Simulation summary

| compound | symmetry | system | functional | remark | result |
|---|---|---|---|---|---|
| InNbP2Br2 | P2/m | - | r2SCAN+rVV10 | doubtful | density of states within about 0.2 eV of the Fermi level 0.438 states/eV per atom |
| Sn2GeSi | P3m1 | - | GGA-PBE | without LO-TO splitting | highest zone-center phonon frequency 326 cm⁻¹ |
| tetragonal ZrHf₂CN₂ | #139 | biaxial ε∥ = -2.4%, (001) plane | rSCAN | - | density of states within about 0.2 eV of the Fermi level 0.217 states/eV per atom |
| Ta2Co12P7 | P-6 | - | SevenNet-0 (machine-learned potential) | - | shear modulus (Hill average) 47.08 GPa; Young's modulus (Hill average) 131.7 GPa; elastic constant C11 271.5 GPa; elastic constant C12 177.2 GPa; elastic constant C13 195.6 GPa; elastic constant C33 261.4 GPa |
| monoclinic Sn₄SSeTe₂ | #6 | - | r2SCAN+rVV10 | doubtful: it includes the strain energy of another functional's geometry | formation energy -0.4 eV per atom |
| orthorhombic strontium hafnium oxide SrHfO₃ | #74 | biaxial ε∥ = -1.5%, (001) plane | WC | - | volume 13 Å³ per atom |
| cubic Na₃SbO₄ | #218 | (111)-plane biaxial strain: +2%, cell clamped out of plane | HSE06@PBE | - | theoretical band gap 4.0 eV |
| monoclinic aluminum tantalum niobium oxide Al₂TaNbO₈ | #8 | (001)-plane biaxial strain: +3.6%, cell clamped out of plane | GGA-PBEsol | - | mean electron effective mass 1.70 electron masses |
| hexagonal Rh-Co compound RhCo | #187 | biaxial ε∥ = +2%, (0001) plane | PET-OMat-S (machine-learned potential) | - | volume 13 Å³ per atom |
| tetragonal magnesium manganese selenide MgMnSe₂ | #115 | - | HSE | - | net magnetic moment 0.0 μB per atom |
| orthorhombic InB₇N₈ | #35 | at 4 gigapascals | GFN1-xTB (tight binding) | - | volume 9 Å³ per atom |
| orthorhombic tantalum niobium phosphide TaNb₂P₃ | #43 | - | BLYP | - | formation energy -0.9 eV per atom |